Relaxed structures from a DFT study of B on Ga's site at the Sb core of the 90° Shockley partial in GaSb (F-43m)

They can include metastable forms and reference structures, such as a clean host or a free molecule. Learned potentials proposed many of the starting structures, and made any amorphous part.

The defect in the dipole's cell (BGa287Sb288, charge +2), relaxed in r2SCAN:
576
Lattice="21.2393 -21.3152 0.0118 23.7565 21.3152 -0.032 0 0 17.3492" pbc="T T T"
Sb 22.119 -18.206 0.014
Ga 24.598 -17.309 0.014
Sb 24.485 -14.651 0.009
Sb 16.974 -14.638 0.01
Ga 19.483 -13.748 0.012
Ga 26.953 -13.719 0.004
Sb 11.883 -11.102 0.021
Sb 19.449 -11.084 0.008
Sb 26.92 -11.078 0.001
Ga 21.959 -10.205 0.003
Sb 29.427 -7.569 -0.003
Sb 22.015 -7.543 -0.003
Ga 9.309 -6.626 0.018
Ga 16.987 -6.646 0.001
Sb 31.964 -4.065 0.019
Sb 9.218 -3.957 0.019
Sb 17.107 -3.982 -0.003
Sb 24.617 -3.997 0.001
Ga 4.15 -3.107 0.019
Ga 19.657 -3.109 0.002
Ga 27.124 -3.103 -0.003
Sb 20.011 -0.459 0.002
Ga 1.227 0.449 0.032
Sb 22.859 3.103 -0.002
Sb 38.349 3.058 0.003
Sb 15.521 3.234 0.003
Ga 25.383 4.006 -0.005
Ga 40.845 4.017 -0.012
Ga 18 4.054 0.001
Sb 33.101 6.589 0.02
Sb 18.069 6.688 0.007
Sb 25.504 6.665 0
Ga 28.028 7.538 0.001
Ga 35.628 7.517 -0.007
Ga 20.554 7.562 -0.001
Sb 20.574 10.21 0.004
Sb 28.067 10.205 0
Ga 15.597 11.047 0.019
Ga 23.062 11.104 -0.006
Ga 30.584 11.091 0.013
Sb 15.521 13.681 0.029
Sb 23.018 13.763 -0.008
Sb 30.558 13.764 -0.002
Ga 25.515 14.651 -0.009
Sb 25.407 17.313 -0.018
Ga 20.4 18.177 -0.018
Sb 3.769 -0.448 0.097
Ga 8.597 0.432 0.082
Ga 33.077 3.891 0.06
Ga 34.463 -3.272 0.186
Ga 14.952 0.672 0.334
Sb 34.982 -0.693 0.694
Ga 12.661 0.659 1.339
Sb 37.622 -0.665 1.914
Sb 13.233 -3.862 2.007
Sb 11.878 3.15 2.027
Sb 30.624 -11.104 2.147
Sb 33.097 -7.658 2.126
Ga 13.18 -6.554 2.098
Ga 15.86 -3.044 2.146
Sb 31.107 -0.512 2.117
Sb 23.732 -0.448 2.149
Ga 26.282 0.454 2.091
Ga 42.508 0.468 2.137
Ga 7.034 4.053 2.122
Ga 14.285 4.161 2.126
Ga 9.416 7.583 2.103
Ga 24.12 18.189 2.148
Sb 18.385 -18.195 2.178
Ga 20.876 -17.294 2.182
Sb 20.748 -14.641 2.178
Sb 28.185 -14.624 2.155
Ga 15.658 -13.795 2.179
Ga 23.241 -13.757 2.174
Sb 15.655 -11.106 2.171
Sb 23.2 -11.1 2.171
Ga 33.122 -10.281 2.156
Ga 10.626 -10.169 2.194
Ga 18.179 -10.208 2.179
Ga 25.69 -10.207 2.173
Sb 25.721 -7.554 2.17
Sb 10.64 -7.469 2.182
Sb 18.227 -7.533 2.183
Ga 20.759 -6.661 2.169
Ga 28.213 -6.679 2.166
Sb 5.455 -3.972 2.196
Sb 20.871 -3.995 2.183
Sb 28.304 -4.023 2.165
Ga 37.998 -3.28 2.168
Ga 30.799 -3.168 2.192
Ga 23.397 -3.1 2.167
Ga 7.967 -3.029 2.23
Sb 16.409 -0.423 2.247
Ga 18.904 0.447 2.203
Ga 5.079 0.454 2.249
Sb 4.594 3.099 2.172
Sb 19.152 3.104 2.175
Sb 26.642 3.1 2.15
Ga 29.217 3.948 2.152
Ga 36.935 3.857 2.166
Ga 21.649 3.998 2.17
Sb 29.302 6.627 2.159
Sb 36.886 6.566 2.155
Sb 21.765 6.656 2.171
Sb 14.337 6.778 2.157
Ga 31.845 7.494 2.202
Ga 16.842 7.561 2.172
Ga 24.264 7.557 2.168
Sb 16.842 10.195 2.185
Sb 24.303 10.219 2.168
Sb 31.872 10.192 2.178
Ga 19.322 11.085 2.168
Ga 26.812 11.106 2.167
Sb 19.258 13.733 2.156
Sb 26.784 13.773 2.164
Ga 21.742 14.63 2.154
Ga 29.296 14.674 2.17
Sb 21.647 17.287 2.15
Sb 23.771 20.85 2.156
Ga 35.574 -6.826 2.268
Sb 34.291 3.002 2.288
Sb 35.555 -4.196 2.374
Sb 7.668 -0.364 2.414
Ga 33.55 0.437 2.611
Sb 12.671 -0.378 3.872
Ga 12.076 -2.978 4.227
Sb 41.222 -0.468 4.244
Ga 29.876 0.438 4.238
Ga 38.647 0.45 4.195
Ga 10.677 4.099 4.227
Sb 16.969 -14.651 4.343
Sb 24.476 -14.656 4.344
Ga 19.479 -13.76 4.344
Ga 26.956 -13.772 4.338
Sb 19.448 -11.098 4.343
Sb 26.904 -11.125 4.337
Ga 29.387 -10.261 4.323
Ga 14.398 -10.161 4.331
Ga 21.956 -10.217 4.341
Sb 21.995 -7.556 4.34
Sb 29.384 -7.628 4.332
Sb 14.423 -7.466 4.304
Ga 31.884 -6.859 4.335
Ga 24.495 -6.66 4.337
Sb 31.883 -4.243 4.335
Sb 24.613 -4.003 4.333
Ga 19.627 -3.089 4.35
Ga 27.117 -3.112 4.329
Sb 27.387 -0.458 4.302
Ga 1.244 0.456 4.328
Sb 15.432 3.123 4.28
Sb 22.875 3.101 4.333
Sb 38.319 3.094 4.319
Sb 8.203 3.221 4.324
Ga 17.924 3.988 4.334
Ga 25.402 4 4.323
Ga 40.842 4.004 4.307
Sb 18.029 6.644 4.344
Sb 10.652 6.73 4.258
Sb 25.52 6.665 4.329
Ga 20.521 7.533 4.334
Ga 28.047 7.545 4.327
Ga 35.632 7.504 4.335
Ga 13.125 7.604 4.338
Sb 13.108 10.228 4.343
Sb 20.551 10.188 4.335
Sb 28.092 10.222 4.329
Ga 23.042 11.089 4.335
Ga 30.614 11.134 4.337
Sb 22.989 13.749 4.33
Sb 30.622 13.826 4.329
Ga 18.039 14.589 4.347
Ga 25.49 14.635 4.327
Sb 25.383 17.295 4.319
Ga 20.404 18.195 4.313
Sb 22.124 -18.205 4.351
Ga 24.603 -17.307 4.352
Sb 11.886 -11.109 4.355
Ga 16.973 -6.61 4.353
Ga 9.391 -6.507 4.358
Sb 39.211 -4.077 4.362
Sb 17.054 -3.935 4.363
Sb 9.413 -3.794 4.36
Ga 4.117 -3.123 4.352
Sb 3.754 -0.461 4.353
Sb 19.994 -0.44 4.422
Ga 15.151 0.445 4.393
Ga 22.545 0.449 4.358
Sb 30.441 3.053 4.356
Sb 33.095 6.588 4.405
Ga 15.614 11.027 4.368
Sb 15.585 13.654 4.406
Ga 34.292 -3.296 4.541
Ga 33.061 3.892 4.463
Ga 8.784 0.654 4.683
Sb 33.803 -0.704 5.066
Ga 11.069 0.643 5.693
Sb 31.151 -0.684 6.26
Sb 37.665 -0.509 6.43
Ga 42.488 0.454 6.417
Sb 11.825 3.134 6.376
Ga 9.426 7.571 6.446
Sb 18.358 -18.206 6.514
Ga 20.857 -17.308 6.518
Sb 20.736 -14.65 6.518
Sb 28.183 -14.615 6.523
Ga 23.233 -13.769 6.516
Ga 15.705 -13.743 6.512
Sb 15.678 -11.072 6.497
Sb 23.19 -11.111 6.514
Sb 30.628 -11.107 6.491
Ga 10.626 -10.174 6.523
Ga 18.199 -10.196 6.511
Ga 25.68 -10.224 6.504
Ga 33.114 -10.248 6.529
Sb 25.703 -7.574 6.509
Sb 10.639 -7.477 6.523
Sb 18.245 -7.532 6.509
Ga 20.773 -6.66 6.516
Ga 28.195 -6.717 6.501
Ga 13.175 -6.558 6.492
Sb 28.254 -4.074 6.505
Sb 5.43 -4.004 6.511
Sb 20.886 -3.999 6.505
Sb 13.221 -3.863 6.48
Ga 30.743 -3.284 6.482
Ga 37.958 -3.174 6.509
Ga 7.93 -3.054 6.508
Ga 23.412 -3.105 6.507
Sb 23.757 -0.456 6.517
Ga 26.266 0.471 6.496
Sb 4.593 3.114 6.511
Sb 19.128 3.093 6.505
Sb 26.623 3.114 6.504
Ga 14.303 4.024 6.471
Ga 21.64 3.985 6.495
Ga 29.179 3.983 6.504
Ga 37.041 3.987 6.526
Ga 7.046 4.065 6.521
Sb 21.758 6.648 6.501
Sb 14.316 6.68 6.502
Sb 29.288 6.651 6.509
Sb 36.952 6.655 6.503
Ga 16.812 7.527 6.516
Ga 24.263 7.542 6.496
Ga 31.822 7.535 6.543
Sb 16.831 10.17 6.54
Sb 24.3 10.205 6.498
Sb 31.863 10.218 6.516
Ga 19.317 11.058 6.508
Ga 26.809 11.088 6.496
Sb 19.267 13.705 6.515
Sb 26.772 13.754 6.49
Ga 21.741 14.637 6.502
Ga 29.282 14.647 6.49
Sb 21.65 17.299 6.488
Ga 24.126 18.2 6.488
Sb 23.796 20.865 6.464
Sb 33.093 -7.625 6.572
Ga 35.582 -6.812 6.586
Sb 35.564 -4.181 6.649
Ga 15.814 -3.007 6.552
Sb 7.336 -0.436 6.615
Ga 18.678 0.45 6.579
Ga 4.856 0.452 6.556
Sb 34.522 3.057 6.635
Sb 16.075 -0.345 6.733
Ga 35.239 0.485 6.944
Sb 11.065 -0.415 8.207
Ga 38.902 0.433 8.549
Sb 14.45 -7.516 8.641
Ga 11.723 -3.011 8.553
Sb 27.557 -0.464 8.599
Sb 41.384 -0.471 8.625
Ga 30.154 0.407 8.562
Sb 30.482 3.059 8.647
Ga 10.694 4.084 8.56
Sb 10.644 6.713 8.613
Sb 22.119 -18.206 8.688
Ga 24.598 -17.309 8.688
Sb 24.485 -14.651 8.685
Sb 16.975 -14.637 8.687
Ga 19.484 -13.747 8.69
Ga 26.953 -13.719 8.678
Sb 11.884 -11.101 8.697
Sb 19.45 -11.083 8.687
Sb 26.92 -11.077 8.678
Ga 14.406 -10.196 8.67
Ga 21.961 -10.204 8.685
Ga 29.413 -10.212 8.66
Sb 29.428 -7.567 8.673
Sb 22.016 -7.542 8.694
Ga 24.536 -6.659 8.701
Ga 9.309 -6.626 8.691
Ga 16.988 -6.646 8.676
Sb 31.967 -4.066 8.693
Sb 39.199 -4.104 8.657
Sb 9.217 -3.957 8.693
Sb 17.107 -3.982 8.67
Sb 24.621 -3.996 8.683
Ga 4.151 -3.107 8.693
Ga 19.658 -3.109 8.676
Ga 27.129 -3.102 8.674
Sb 20.011 -0.459 8.675
Ga 1.227 0.449 8.706
Ga 22.524 0.455 8.657
Sb 8.268 3.111 8.661
Sb 22.859 3.103 8.67
Sb 38.35 3.06 8.68
Sb 15.521 3.234 8.673
Ga 33.077 3.896 8.748
Ga 25.383 4.006 8.67
Ga 40.846 4.018 8.665
Ga 18 4.054 8.674
Sb 33.1 6.592 8.7
Sb 18.069 6.688 8.681
Sb 25.504 6.665 8.672
Ga 28.028 7.538 8.677
Ga 35.628 7.518 8.67
Ga 13.118 7.595 8.672
Ga 20.554 7.562 8.671
Sb 13.094 10.235 8.7
Sb 20.574 10.21 8.677
Sb 28.067 10.205 8.673
Ga 15.596 11.048 8.709
Ga 23.062 11.104 8.668
Ga 30.584 11.092 8.686
Sb 23.019 13.763 8.664
Sb 30.558 13.765 8.67
Ga 18.008 14.568 8.68
Ga 25.515 14.651 8.662
Sb 25.407 17.313 8.656
Ga 20.398 18.177 8.659
Ga 31.916 -6.712 8.777
Sb 3.769 -0.448 8.772
Ga 8.597 0.432 8.756
Sb 15.521 13.682 8.777
Ga 34.464 -3.27 8.862
Ga 14.951 0.671 9.006
Sb 34.985 -0.691 9.367
Ga 12.66 0.657 10.013
Sb 37.624 -0.661 10.589
Sb 13.231 -3.862 10.681
Sb 11.878 3.147 10.701
Sb 28.187 -14.619 10.83
Sb 15.653 -11.107 10.847
Sb 23.211 -11.094 10.85
Sb 30.626 -11.106 10.824
Ga 13.177 -6.554 10.772
Sb 28.309 -4.026 10.843
Ga 38.002 -3.274 10.846
Ga 23.395 -3.096 10.844
Ga 15.858 -3.046 10.818
Sb 31.117 -0.571 10.816
Sb 23.728 -0.445 10.824
Ga 26.278 0.455 10.766
Ga 42.512 0.471 10.813
Sb 4.596 3.103 10.847
Sb 19.153 3.103 10.846
Sb 26.639 3.101 10.826
Ga 36.933 3.852 10.843
Ga 21.649 3.998 10.842
Ga 29.213 3.953 10.836
Ga 7.035 4.056 10.798
Ga 14.291 4.144 10.806
Sb 29.3 6.631 10.838
Sb 36.885 6.563 10.831
Sb 21.767 6.655 10.842
Sb 14.349 6.757 10.845
Ga 9.419 7.581 10.778
Ga 24.266 7.557 10.841
Sb 24.306 10.219 10.84
Ga 19.33 11.081 10.846
Ga 26.813 11.108 10.84
Sb 19.283 13.729 10.843
Sb 26.787 13.774 10.835
Ga 21.76 14.632 10.834
Ga 29.298 14.675 10.842
Sb 21.651 17.288 10.824
Ga 24.123 18.192 10.823
Sb 23.775 20.854 10.834
Sb 18.389 -18.193 10.854
Ga 20.88 -17.29 10.858
Sb 20.754 -14.637 10.854
Ga 15.656 -13.797 10.855
Ga 23.248 -13.751 10.851
Ga 10.624 -10.169 10.869
Ga 18.177 -10.208 10.856
Ga 25.702 -10.199 10.853
Ga 33.094 -10.215 10.89
Sb 10.638 -7.469 10.856
Sb 18.22 -7.533 10.862
Sb 25.779 -7.549 10.874
Ga 20.75 -6.66 10.853
Ga 28.293 -6.68 10.883
Sb 5.456 -3.972 10.87
Sb 20.869 -3.994 10.859
Ga 30.824 -3.251 10.907
Ga 7.967 -3.029 10.904
Sb 16.409 -0.427 10.917
Ga 18.903 0.446 10.875
Ga 5.08 0.457 10.924
Ga 31.843 7.497 10.879
Ga 16.849 7.556 10.85
Sb 16.85 10.19 10.865
Sb 31.87 10.194 10.853
Ga 35.508 -6.819 10.999
Sb 34.289 2.987 10.97
Sb 32.973 -7.569 11.086
Sb 35.558 -4.191 11.051
Sb 7.669 -0.364 11.089
Ga 33.549 0.416 11.293
Sb 12.671 -0.38 12.546
Ga 12.076 -2.979 12.902
Sb 41.225 -0.466 12.919
Ga 29.874 0.422 12.906
Ga 38.649 0.449 12.87
Ga 10.678 4.096 12.901
Sb 10.654 6.726 12.932
Sb 22.135 -18.193 13.025
Ga 24.615 -17.288 13.026
Sb 16.97 -14.651 13.018
Sb 24.499 -14.632 13.019
Ga 19.481 -13.759 13.019
Ga 26.983 -13.73 13.013
Sb 11.884 -11.112 13.03
Sb 19.449 -11.097 13.018
Sb 26.953 -11.071 13.012
Ga 14.395 -10.163 13.005
Ga 21.958 -10.214 13.015
Ga 29.449 -10.188 12.999
Sb 22.003 -7.554 13.015
Sb 14.416 -7.467 12.979
Sb 29.662 -7.535 13.008
B 31.88 -6.807 13.015
Ga 24.507 -6.66 13.012
Ga 16.963 -6.609 13.028
Ga 9.39 -6.507 13.033
Sb 31.891 -4.483 13.023
Sb 39.217 -4.078 13.035
Sb 24.613 -4.002 13.007
Sb 17.05 -3.935 13.038
Sb 9.413 -3.794 13.034
Ga 4.119 -3.121 13.027
Ga 19.623 -3.087 13.024
Ga 27.117 -3.114 13.004
Sb 3.756 -0.459 13.028
Sb 27.381 -0.46 12.975
Ga 1.25 0.466 13.003
Ga 22.54 0.452 13.032
Sb 30.439 3.04 13.031
Sb 15.44 3.106 12.954
Sb 22.872 3.103 13.008
Sb 38.321 3.092 12.994
Sb 8.204 3.22 12.999
Ga 17.928 3.982 13.008
Ga 25.399 4.002 12.997
Ga 40.844 4.005 12.982
Sb 18.038 6.637 13.018
Sb 25.519 6.667 13.003
Ga 20.529 7.528 13.009
Ga 35.629 7.501 13.01
Ga 13.129 7.59 13.013
Ga 28.044 7.552 13.001
Sb 13.115 10.213 13.017
Sb 20.561 10.182 13.009
Sb 28.091 10.228 13.003
Ga 15.616 11.028 13.042
Ga 23.049 11.088 13.009
Ga 30.614 11.136 13.012
Sb 23.007 13.748 13.005
Sb 30.622 13.827 13.004
Ga 18.052 14.59 13.021
Ga 25.502 14.636 13.001
Sb 25.386 17.296 12.993
Ga 20.409 18.197 12.988
Sb 19.99 -0.438 13.096
Ga 15.154 0.432 13.067
Ga 33.056 3.887 13.137
Sb 33.093 6.584 13.08
Sb 15.599 13.655 13.08
Ga 34.258 -3.373 13.219
Ga 8.784 0.653 13.357
Sb 33.781 -0.768 13.73
Ga 11.069 0.641 14.368
Sb 31.134 -0.748 14.907
Sb 32.972 -7.543 14.967
Ga 33.088 -10.19 15.147
Ga 28.271 -6.72 15.134
Ga 30.755 -3.361 15.128
Sb 37.662 -0.513 15.101
Ga 42.49 0.456 15.092
Sb 11.826 3.131 15.05
Ga 14.308 4.005 15.141
Ga 9.428 7.566 15.12
Sb 23.798 20.869 15.136
Sb 18.362 -18.204 15.188
Ga 20.86 -17.305 15.192
Sb 20.741 -14.647 15.191
Sb 28.185 -14.611 15.197
Ga 23.239 -13.764 15.188
Ga 15.7 -13.749 15.185
Sb 15.674 -11.076 15.17
Sb 23.198 -11.106 15.184
Sb 30.63 -11.112 15.164
Ga 10.625 -10.175 15.198
Ga 18.195 -10.198 15.183
Ga 25.69 -10.217 15.173
Sb 25.759 -7.571 15.154
Sb 10.637 -7.477 15.198
Sb 18.237 -7.533 15.179
Ga 35.512 -6.81 15.203
Ga 20.763 -6.659 15.18
Ga 13.172 -6.558 15.168
Sb 28.25 -4.08 15.18
Sb 5.43 -4.004 15.186
Sb 20.882 -3.999 15.177
Sb 13.22 -3.864 15.155
Ga 37.966 -3.175 15.181
Ga 7.93 -3.054 15.183
Ga 23.408 -3.102 15.177
Ga 15.813 -3.008 15.229
Sb 23.752 -0.453 15.189
Ga 4.857 0.455 15.231
Ga 26.26 0.472 15.167
Sb 4.595 3.117 15.185
Sb 19.129 3.091 15.182
Sb 26.62 3.115 15.177
Ga 21.64 3.984 15.172
Ga 29.174 3.989 15.168
Ga 37.033 3.975 15.199
Ga 7.046 4.068 15.194
Sb 21.761 6.647 15.178
Sb 36.947 6.646 15.177
Sb 14.329 6.656 15.164
Sb 29.285 6.656 15.179
Ga 16.819 7.522 15.186
Ga 24.264 7.542 15.172
Ga 31.82 7.535 15.216
Sb 16.84 10.164 15.208
Sb 24.303 10.205 15.175
Sb 31.862 10.218 15.19
Ga 19.325 11.053 15.178
Ga 26.81 11.09 15.173
Sb 19.291 13.701 15.176
Sb 26.776 13.755 15.169
Ga 21.759 14.639 15.173
Ga 29.284 14.648 15.167
Sb 21.654 17.3 15.162
Ga 24.129 18.204 15.162
Sb 35.573 -4.184 15.326
Sb 7.336 -0.436 15.29
Ga 18.678 0.449 15.256
Sb 34.516 3.03 15.298
Sb 16.075 -0.347 15.411
Ga 35.222 0.447 15.601
Sb 11.065 -0.415 16.883
Ga 11.723 -3.01 17.23
Ga 30.145 0.409 17.198
Ga 38.897 0.431 17.222
Ga 10.694 4.082 17.234
Ga 14.406 -10.196 17.343
Ga 29.413 -10.214 17.331
Sb 14.449 -7.516 17.315
Ga 24.534 -6.66 17.331
Ga 31.915 -6.711 17.282
Sb 39.202 -4.105 17.328
Sb 27.552 -0.465 17.268
Sb 41.381 -0.471 17.297
Ga 22.524 0.455 17.333
Sb 8.268 3.11 17.334
Sb 30.48 3.059 17.3
Sb 10.644 6.711 17.287
Ga 13.118 7.592 17.306
Sb 13.096 10.232 17.299
Ga 18.008 14.567 17.315
